DFT results

Task: estimate the DFT-PBEsol result for ZrNi2Al5 in No. 139 (remark: not checked against measurements).
Answer: Fermi surface area summed over both spins 18.2 Å⁻², mean Fermi velocity 5.79 ×10⁵ m/s and density of states at the Fermi level 0.301 states/(eV atom)

Q: What does optB88-vdW//rev-vdW-DF2 give for the dissociation of SiBrCl* into SiCl* and Br* on the Si-terminated TiSi(210) surface (lattice parameters b < c < a) (remark: not checked against measurements)?
A: The reaction energy (each species adsorbed separately) is -0.03 eV.